HSE06 predicts that polar o-ZrO2 co-doped with cation-site Gd (3.12%) and anion-site F (1.56%) (0 GPa, Zr31GdO63F quasirandom supercell, single configuration) (remark: not checked against measurements) has a mean optical permittivity of 4.64.
PBEsol predicts that Gd-doped tetragonal (P42/nmc) HfO2 with Gd on 6.25% of cation sites and compensating vacancies on 1.56% of O sites (epitaxially strained to the (111) plane of the polar phase at -2% biaxial strain, in its own lowest-energy orientation, single Hf30Gd2O63 SQS) (remark: not checked against measurements; the tetragonal cell is distorted, and is tetragonal only on average) has a mean optical permittivity of 5.00.
PBEsol gives Pca2₁ HfO2 with 6.25% Er on cation sites, compensated by vacancies on 1.56% of O sites (0 GPa, Hf30Er2O63 quasirandom supercell, single configuration) (remark: not checked against measurements) a mean optical permittivity of 5.07.
PBEsol predicts that Gd,Ge-codoped t-ZrO2 (P42/nmc) with 6.25% Gd and 3.12% Ge on the cation sublattice and 1.56% of O sites vacant for charge compensation (0 GPa, Zr29Gd2GeO63 quasirandom supercell, single configuration) (remark: not checked against measurements) has a mean optical permittivity of 5.47.
r2SCAN+rVV10 predicts that La-doped tetragonal (P42/nmc) ZrO2 with La on 6.25% of cation sites and compensating vacancies on 1.56% of O sites (epitaxially strained to the (111) plane of the polar phase at +3% biaxial strain, in its own lowest-energy orientation, single Zr30La2O63 SQS) (remark: not checked against measurements; the tetragonal cell is distorted, and is tetragonal only on average) has a mean optical permittivity of 4.94.
LDA gives Sc-doped tetragonal (P42/nmc) HfO2 with Sc on 6.25% of cation sites and compensating vacancies on 1.56% of O sites (epitaxially strained to the (111) plane of the polar phase at +3% biaxial strain, in its own lowest-energy orientation, single Hf30Sc2O63 SQS) (remark: not checked against measurements; the tetragonal cell is distorted, and is tetragonal only on average) a mean optical permittivity of 5.06.
LDA predicts that Ca-doped tetragonal (P42/nmc) HfO2 with Ca on 6.25% of cation sites and compensating vacancies on 3.12% of O sites (epitaxially strained to the (111) plane of the polar phase at +2% biaxial strain, in its own lowest-energy orientation, single Hf30Ca2O62 SQS) (remark: not checked against measurements; the tetragonal cell is distorted, and is tetragonal only on average) has a mean optical permittivity of 5.04.
r²SCAN predicts that monoclinic P21/c-phase HfO2 containing Zr on 75% of the cation sites, with the dopants filling one cation plane and then the adjacent one, normal to the polar phase's c axis (no external stress, supercell composition Zr24Hf8O64) (remark: not checked against measurements) has a mean optical permittivity of 4.78.
HSE06 predicts that La–Al co-doped polar o-phase HfO2 (Pca2_1) with La on 3.12% and Al on 3.12% of cation sites, compensated by vacancies on 1.56% of O sites (0 GPa, Hf30LaAlO63 quasirandom supercell, single configuration) (remark: not checked against measurements) has a mean optical permittivity of 4.38.
LDA gives t-phase Hf0.5Zr0.5O2 (space group P42/nmc) with 3.12 cation% Lu and 3.12 cation% Ta (0 GPa, Hf15Zr15LuTaO64 quasirandom supercell, single configuration) (remark: not checked against measurements) a mean optical permittivity of 5.41.
r²SCAN gives Hf0.5Zr0.5O2, tetragonal, S.G. P42/nmc (epitaxially strained to the (011) plane of the polar phase at 0% biaxial strain, in its own lowest-energy orientation, single Hf16Zr16O64 SQS) (remark: not checked against measurements) a mean optical permittivity of 4.89.
r²SCAN gives tetragonal (P42/nmc) Hf0.5Zr0.5O2 with Mg on 3.12% of the cation sites and compensating vacancies on 1.56% of the O sites (clamped to the polar phase's (001) plane at -1% biaxial strain, in its own lowest orientation, one quasi-random Zr16Hf15MgO63 cell) (remark: not checked against measurements) a mean optical permittivity of 4.84.